crystal	space group	case	functional	remark	result	experiment
Ga2O3 (gallium oxide)	R3m	-1.5% biaxial strain in the (0001) plane, other dimensions held	GLLB-SC	-	calculated smallest direct gap 4.369 eV	unstrained Ga2O3 (β, monoclinic, C2/m): smallest direct gap = 4.76 eV
Nb4AlSiC2	P-6m2	-	rSCAN	-	density of states within about 0.2 eV of the Fermi level 0.321 states/eV per atom	-
InAl3N3As	Pm	at 4 GPa	r²SCAN	-	volume 14 Å³/atom	-
Sc6Cr2InS3	C2/m	-	r²SCAN	not the ground state	lowest optical phonon at the zone centre (negative if imaginary) 43.61 cm⁻¹	-
MgZn5S4Te2	P3m1	-	PET-MAD-S 1.6 (machine-learned potential)	-	volume 23 Å³/atom	-
NaGeH3	R3m	-	HSE06	-	calculated band gap 3.3 eV	-
CaAg3Ga2	Cmmm	+2% biaxial strain in the (001) plane	PBEsol	-	volume 19 Å³/atom	-
TaZrVN3	P3	-	vdW-DF-cx	-	density of states within about 0.4 eV of the Fermi level 0.342 states/eV per atom	-
Rb3Ag2AuCl6	C2/m	-	HSE06	-	elastic Debye temperature 69.45 K	-
InAl3As2Sb2	R3m	-	r²SCAN	-	density 4.451 g/cm³; mean distance to the nearest neighbour 2.547 Å; lattice constant a 4.270 Å; lattice constant c 41.75 Å; mean distance from the As site to its 4 nearest neighbours 2.564 Å	-
Ga3In2As4Sb	Cm	-	SevenNet-0 (machine-learned potential)	-	formation energy -0.2 eV/atom	-
Sc3Ir2Cu	P4/mmm	-	r²SCAN	doubtful	density of states within about 0.2 eV of the Fermi level 0.433 states/eV per atom	-